Calculated properties

Q: What does transition-state theory on rev-vdW-DF2//r2SCAN+rVV10 give for the reaction O-H* + O-Ni(acac)* → (O)2Ni* + Hacac (later ligand exchange; following O-H* + Ni(acac)2 → O-Ni(acac)* + Hacac; the grafted Ni is bonded to one O, one OH and one Si of the surface) on amorphous SiO₂ with 4.1 OH groups per square nanometer (periodic surface cell, 1.45 nm²) (remark: r2SCAN+rVV10 missed its lab check on barriers; a second program differs on some of this step's energies; a spin crossing wasn't calculated; a structure isn't fully relaxed; one patch of a glass that a learned potential made; the products lie above the transition state)?
A: The log10 k (k in s⁻¹) at 100 °C is 4.6, the log10 k (k in s⁻¹) at 200 °C is 6.2, the log10 k (k in s⁻¹) at 300 °C is 7.3 and the log10 k (k in s⁻¹) at 400 °C is 8.0.

Task: estimate the transition-state theory on HSE06-D3(BJ)//r2SCAN+rVV10 with a CCSD(T) cluster correction result for the reaction Si-H* + AlMe3 → Si-AlMe2* + CH4 (ligand exchange on a hydrogen-ended surface) on H-passivated Si(110) with a single H on every outermost Si atom (slab area 1.25 nm² per cell) (remark: not checked against measurements).
Answer: log10(k/s⁻¹) from the adsorbed state at 300 °C 0.4 and log10(k/s⁻¹) from the adsorbed state at 400 °C 2.2